GGA-PBEsol gives rhombohedral LiScPb2O6 in R3, #146 (-0.8% uniaxial strain along [11-20]) a minimum optical phonon frequency ω_min at the Γ point (imaginary modes negative) of 118.3 cm^-1.